First-principles data

* CaPb2UO6 (space group P2_1/c), p-type transport: HSE06 + SOC Seebeck coefficient at 900 K (doping 1e+18 per cm³) 743 μV/K, Seebeck coefficient at 900 K (doping 1e+19 per cm³) 545 μV/K, Seebeck coefficient at 900 K (doping 1e+20 per cm³) 348 μV/K, Seebeck coefficient at 900 K (doping 1e+21 per cm³) 160 μV/K
* La3YS6 (space group R-3), at 600 K: r2SCAN+rVV10 lattice thermal conductivity 1.9 W/(m K), isotopically pure lattice thermal conductivity 1.9 W/(m K), lattice thermal conductivity in 100 nm grains 1.4 W/(m K), lattice thermal diffusivity 1.3 mm²/s, isochoric heat capacity 1.41 MJ/(m³ K), heat capacity weighted anharmonic linewidth percent of frequency 3.2
* Mn(SeO4)2 (space group C2/m): r2SCAN+rVV10 (remark: without LO-TO splitting) top optical phonon 1018 cm-1
* TaO2 (space group I4_1/a): r²SCAN highest phonon frequency 779 cm-1, mean phonon frequency 359 cm-1, Debye temperature of the mean phonon frequency 689 K, widest phonon gap 82 cm-1, zero point energy 66.8 meV/atom, isochoric specific heat at 298 K 0.268 J/(g K)
* InTaO4 (space group I41md): r²SCAN (remark: signs depend on the cell's orientation) piezoelectric stress coefficient (e15) 0.12 C/m², piezoelectric stress coefficient (e31) -0.24 C/m², piezoelectric stress coefficient (e33) -0.53 C/m²
* KSrNb2O6F (space group Immm), at a temperature of 300 K: r²SCAN lattice thermal conductivity 2.9 W/(m K), isotopically pure lattice thermal conductivity 2.9 W/(m K), lattice thermal conductivity in 100 nm grains 2.5 W/(m K), lattice thermal diffusivity 1.3 mm²/s, isochoric heat capacity 2.19 MJ/(m³ K), heat capacity weighted anharmonic linewidth percent of frequency 4.5
* C6H12CaO14P2 (space group P-1), holes: HSE06 + SOC (remark: The holes are so heavy that they may hop rather than move in bands, which the calculation assumes) Seebeck coefficient at 600 K (doping 1e+18 per cm³) 806 μV/K, Seebeck coefficient at 600 K (doping 1e+19 per cm³) 608 μV/K, Seebeck coefficient at 600 K (doping 1e+20 per cm³) 409 μV/K, Seebeck coefficient at 600 K (doping 1e+21 per cm³) 205 μV/K
* Sr6CaSn(BO3)6 (space group R-3): r²SCAN isochoric specific heat at 298 K 0.523 J/(g K)